First-principles data

compound & case & functional & remark & formation energy of a hydroxyl with two nearby trapped electrons at the most stable site in charge state -1 [eV] \\
\hline
interstitial H in amorphous InGaZnO4 & 168-atom sample no. 3, Fermi level at the conduction band minimum, against ½H2 & HSE06 (relaxed in HSE06) & a learned potential made the glass; not checked against measurements; includes a lasting rearrangement of the glass & -0.36 \\